First-principles data

Within r2SCAN+rVV10, tetragonal In₂SrCl₄ (space group I4̄2d) (remark: without LO-TO splitting) is found to have a highest phonon wavenumber at q = 0 (without LO–TO splitting) of 194 cm^-1.